Simulation summary

Formula, Space group, Functional, K_0 [GPa]
AgSn2P3, No. 9, PET-OMat-S (machine-learned potential), 56
Mg4SSeTe2, No. 38, PET-OMat-S (machine-learned potential), 39
MgHf2Zr, No. 99, GGA-PBEsol, 80
TaVNi6, No. 65, GGA-PBEsol, 243